## orthorhombic MgCo$_{2}$Sc [Cmcm]
PBEsol results
cell volume per atom: 13.8 Å3/atom